First-principles data

[MS2] IrPdGe in P-62m: theoretical E_gap = 0.00 eV
[GGA-PBE] ordered GeS0.6Se0.4 in Imm2: theoretical E_gap = 0.64 eV
[HSE06@PBE] PbSiC2 in P3m1, biaxial ε_∥ = -0.5%, (10-10) plane: theoretical E_gap = 1.44 eV
[HSE06+D3(BJ)] alpha-quartz GeO2 in P3_221: theoretical E_gap = 5.32 eV [expt.: band gap 6.6 eV (hexagonal, quartz type)]
[HSE] Ni2AlO4 in Fd-3m: theoretical E_gap = 0.00 eV
[r²SCAN] BaPd2Ge2 in I4/mmm, under 8 GPa pressure: theoretical E_gap = 0.00 eV
[HSE06@PBE] ordered Ge2.5Si0.5N4 in Pm, [010] axis strained uniaxially by +2.25%: theoretical E_gap = 3.50 eV
[HSE06@PBE] In3GaSe3S in P3m1, biaxial ε_∥ = -1.5%, (0001) plane: theoretical E_gap = 1.43 eV
[RPBE] Sr2AlBiO6 in Fm-3m: theoretical E_gap = 0.15 eV
[r²SCAN] Li7TaO6 in R3, +1.5% biaxial strain in the (0001) plane: theoretical E_gap = 4.85 eV
[PBEsol+D3(BJ)] ordered Cs0.5K0.5Au in P4/mmm, fixed CsRbAu2 cell: theoretical E_gap = 0.43 eV
[HSE] MgSnGe2O4 in I4mm: theoretical E_gap = 1.64 eV
[PBE+D3] BaCu3O4 in Cmmm: theoretical E_gap = 0.00 eV
[vdW-DF-cx] Ga2B2N3P in Pmm2, under 8 GPa pressure: theoretical E_gap = 0.00 eV
[GW (G₀W₀@PBE)] HfSSe in P3m1: theoretical E_gap = 1.42 eV
[r²SCAN] InSe in Fm-3m, fixed InTe cell: theoretical E_gap = 0.00 eV [expt.: unstrained InSe (phase not stated): band gap 1.26 eV (bulk)]